Simulation summary

With PBEsol, we obtain for ordered TiIrSi$_{0.25}$Ge$_{0.75}$ (No. 6) a density of states N(E) averaged over approximately E$_{F}$ ± 0.4 eV of 0.665 states/eV per atom and a mixing energy relative to TiIrSi and TiIrGe in the Pnma structure of -1.450 meV per atom.
With PBEsol, we obtain for Ti$_{3}$AlC (No. 166) a density of states N(E) averaged over approximately E$_{F}$ ± 0.4 eV of 0.661 states/eV per atom.
Calculations on Pd$_{5}$AgSn$_{3}$ (No. 193) with PBEsol yield a density of states N(E) averaged over approximately E$_{F}$ ± 0.4 eV of 0.344 states/eV per atom.
Calculations on Hg$_{Au}$ in AuAg$_{3}$ (No. 139) (sublattice concentration 1/8) with r²SCAN+SOC yield a density of states N(E) averaged over approximately E$_{F}$ ± 0.4 eV of 0.261 states/eV per atom.
With vdW-DF2, we obtain for ordered Ba$_{0.5}$Sr$_{1.5}$NiBiO$_{6}$ (No. 115) a density of states N(E) averaged over approximately E$_{F}$ ± 0.4 eV of 0.273 states/eV per atom.
With r²SCAN, we obtain for La$_{2}$Pt$_{4}$Al$_{3}$Si (No. 115) a density of states N(E) averaged over approximately E$_{F}$ ± 0.4 eV of 0.559 states/eV per atom.
With r²SCAN, we obtain for neutral He$_{i}$ in NiCu$_{3}$ (No. 12) (32-atom host supercell) a density of states N(E) averaged over approximately E$_{F}$ ± 0.4 eV of 0.439 states/eV per atom.
Calculations on V$_{3}$C$_{2}$Si (No. 194) with r²SCAN yield a density of states N(E) averaged over approximately E$_{F}$ ± 0.4 eV of 0.666 states/eV per atom.
With r²SCAN, we obtain for neutral S$_{Sn}$ in Nb$_{3}$SnS$_{6}$ (No. 182) (40-atom host supercell) a density of states N(E) averaged over approximately E$_{F}$ ± 0.4 eV of 0.429 states/eV per atom.
Calculations on Au$_{Si}$ in Fe$_{5}$Si$_{3}$ (No. 193) (sublattice concentration 1/12) with PBEsol yield a density of states N(E) averaged over approximately E$_{F}$ ± 0.4 eV of 0.886 states/eV per atom, a spin polarisation in the vicinity of the Fermi level of -41.13 %, a net spin magnetization integrated over the cell of 32.98 μB and a largest atomic spin magnetic moment of 2.448 μB.
With HSE06, we obtain for Ti$_{4}$Co$_{7}$Ge$_{6}$ (No. 229) a density of states N(E) averaged over approximately E$_{F}$ ± 0.4 eV of 0.604 states/eV per atom.
Calculations on beta-Ta$_{2}$N with vdW-DF3-opt2 yield a density of states N(E) averaged over approximately E$_{F}$ ± 0.4 eV of 0.377 states/eV per atom.
With r²SCAN+D3(BJ)-ATM+SOC, we obtain for Ba$_{La}$ (13-fold site) in Mg$_{3}$La$_{4}$Y (No. 123) (sublattice concentration 1/16) a density of states N(E) averaged over approximately E$_{F}$ ± 0.4 eV of 1.149 states/eV per atom.
Calculations on Cd$_{Al}$ (12-fold site) in G-phase Ti$_{6}$Ni$_{7}$Al$_{16}$ (sublattice concentration 1/16) with r²SCAN+rVV10 yield a density of states N(E) averaged over approximately E$_{F}$ ± 0.4 eV of 0.399 states/eV per atom.
With HSE06, we obtain for Ga$_{Sb}$ in ordered HfSb$_{0.25}$As$_{0.5}$P$_{0.25}$ (No. 187) (sublattice concentration 1/4) a density of states N(E) averaged over approximately E$_{F}$ ± 0.4 eV of 0.287 states/eV per atom.
With PBEsol, we obtain for Ag$_{Pd}$ (next to 2 Fe, 2 Mn, 6 Ni and 2 Pd) in MnFePd$_{2}$Ni$_{4}$ (No. 25) (sublattice concentration 1/8) a density of states N(E) averaged over approximately E$_{F}$ ± 0.4 eV of 0.872 states/eV per atom, a spin polarisation in the vicinity of the Fermi level of -25.58 %, a net spin magnetization integrated over the cell of 37.9 μB and a largest atomic spin magnetic moment of 3.390 μB.
With optB88-vdW, we obtain for neutral v$_{Pu}$ in C15 PuPt$_{2}$ (24-atom host supercell) a density of states N(E) averaged over approximately E$_{F}$ ± 0.4 eV of 2.153 states/eV per atom, a spin polarisation in the vicinity of the Fermi level of 73.83 %, a net spin magnetization integrated over the cell of 35.57 μB and a largest atomic spin magnetic moment of 5.126 μB.
Calculations on ordered PtS$_{0.25}$SeTe$_{0.75}$ (No. 6) with BEEF-vdW yield a density of states N(E) averaged over approximately E$_{F}$ ± 0.4 eV of 0.313 states/eV per atom.
With PBEsol, we obtain for LaZn$_{3}$Si (No. 107) a density of states N(E) averaged over approximately E$_{F}$ ± 0.4 eV of 0.298 states/eV per atom.
Calculations on ZrVSe$_{4}$ (No. 4) with HSEsol yield a density of states N(E) averaged over approximately E$_{F}$ ± 0.4 eV of 0.147 states/eV per atom, a spin polarisation in the vicinity of the Fermi level of 62.11 % and a largest atomic spin magnetic moment of 1.642 μB.
Calculations on Y$_{Zr}$ in Zr$_{2}$Si (No. 140) (dopant: Y, 6.25%) with HSE06 yield a density of states N(E) averaged over approximately E$_{F}$ ± 0.4 eV of 0.453 states/eV per atom.
Calculations on Pb substituting for Mo in TiMoC2 (R-3m) (1 in 7) with r²SCAN yield a density of states N(E) averaged over approximately E$_{F}$ ± 0.4 eV of 0.320 states/eV per atom.
Calculations on Sc3AlN2 (P63/mmc) with PBEsol yield a density of states N(E) averaged over approximately E$_{F}$ ± 0.4 eV of 0.385 states/eV per atom.
Calculations on neutral v$_{In}$ (next to 3 N) in In$_{5}$N$_{2}$PAs$_{2}$ (No. 44) (30-atom host supercell) with r²SCAN yield a density of states N(E) averaged over approximately E$_{F}$ ± 0.4 eV of 0.331 states/eV per atom.
Calculations on Zr$_{Ti}$ (next to 8 Al, 1 Ta and 3 Ti) in Ti$_{5}$TaAl$_{6}$ (No. 65) (sublattice concentration 1/15) with PBEsol yield a density of states N(E) averaged over approximately E$_{F}$ ± 0.4 eV of 0.786 states/eV per atom.
With r²SCAN, we obtain for Ni$_{Au}$ (next to 4 Au and 8 Pd) in TiPd$_{4}$Au$_{3}$ (No. 12) (sublattice concentration 1/12) a density of states N(E) averaged over approximately E$_{F}$ ± 0.4 eV of 0.567 states/eV per atom.
Calculations on As$_{Te}$ (next to 2 Re and 1 Sn) in Re$_{3}$SnS$_{4}$Te$_{4}$ (No. 160) (sublattice concentration 1/16) with PBEsol yield a density of states N(E) averaged over approximately E$_{F}$ ± 0.4 eV of 0.404 states/eV per atom.
Calculations on a neutral N vacancy (next to 2 Mo and 3 Zr) in ZrMoN2 (P-6m2) (32-atom cell) with MS-B86bl yield a density of states N(E) averaged over approximately E$_{F}$ ± 0.4 eV of 0.413 states/eV per atom.
With r²SCAN+SOC, we obtain for La$_{2}$Ir$_{3}$RhGe$_{4}$ (No. 115) a density of states N(E) averaged over approximately E$_{F}$ ± 0.4 eV of 0.498 states/eV per atom.
With v2-sregTM, we obtain for B substituting for Al in B2 CoAl (Pm-3m) (6.25% B) (remark: doubtful: the k-mesh, or the interpolation on it, may be too coarse) a density of states N(E) averaged over approximately E$_{F}$ ± 0.4 eV of 0.464 states/eV per atom.
With HSE03, we obtain for ZrCu$_{7}$Al$_{5}$ (No. 5) a density of states N(E) averaged over approximately E$_{F}$ ± 0.4 eV of 0.235 states/eV per atom.
With rev-vdW-DF2, we obtain for Sb$_{Sc}$ in ScZrN$_{2}$ (No. 123) (sublattice concentration 1/8) a density of states N(E) averaged over approximately E$_{F}$ ± 0.4 eV of 0.226 states/eV per atom.